{"compound": "otherwise hydrogen-terminated Ge(001) 2x1 surface", "system": "reaction Sb(CH3)3(g) → Sb(CH3)2* + CH3* (dissociative adsorption) at the two atoms of one dimer (bare Ge and bare Ge), 2.56 nm² surface cell", "method": "RPBE//r2SCAN+rVV10", "remark": "not checked against measurements", "E_ads before reaction (negative = bound) [eV]": -0.42, "energy of reaction from isolated reactants to product, at the best site identified [eV]": -1.09}
{"compound": "lone Zr ad-atom on Rh(110)", "method": "transition-state theory on r2SCAN+rVV10 with PBEsol's prefactor", "remark": "this method missed its lab check on barriers; the adatom is metastable, as it's lower once it enters or rearranges the surface; the slab's magnetism may be an artefact", "single-path hopping rate in the second most favourable direction at 25 °C [s⁻¹]": 1.3e-13, "single-path hopping rate in the second most favourable direction at 100 °C [s⁻¹]": 1.4e-08, "single-path hopping rate in the second most favourable direction at 250 °C [s⁻¹]": 0.0073, "single-path hopping rate in the second most favourable direction at 400 °C [s⁻¹]": 11}